r2SCAN+rVV10 predicts that rhombohedral Nb3N2 (R-3c, No. 167) has a ΔHf of -1.20 eV per atom.